| Compound | System | Method | Remark | Harmonic wavenumber of the O–H stretching mode [cm-1] | O–H bond distance [Å] | net atomic charge of H from Bader analysis [e] |
|---|---|---|---|---|---|---|
| interstitial H in amorphous In2O3 (in cells of 150 atoms) | charge -1, as a hydroxyl whose O is bonded to In at 2.21 Å, In at 2.29 Å, In at 2.30 Å, with the next O 1.89 Å from H | r²SCAN | a learned potential made the glass; this method's wavenumbers just missed their lab check | 3332 | 0.986 | 0.60 |
| interstitial H in amorphous In-Ga-Mg oxide (In:Ga:Mg = 1:1:1) | charge +1, as a hydroxyl whose O is bonded to Ga at 1.98 Å, In at 2.15 Å, Mg at 2.23 Å, with the next O 2.32 Å from H | r²SCAN | a learned potential made the glass; this method's wavenumbers just missed their lab check | 3586 | 0.975 | 0.60 |